Simulation summary

We ran r²SCAN on HSE06 geometries on a tin substitutional on hafnium paired with an yttrium substitutional on hafnium in monoclinic hafnium(IV) oxide (space group P21/c) (charge 0, spin 1/2, about C1 symmetry, nucleus: O with 3 Hf at 2.16 to 2.20 Å and 1 O at 2.23 Å, with the most spin) (remark: in a test radical the isotropic part was over 25% off the all-electron value) and found that its isotropic hyperfine parameter a for ¹⁷O is -84.4 MHz and its uniaxial hyperfine constant b of the oxygen-17 nucleus (A∥ = a + 2b) is -87.6 MHz.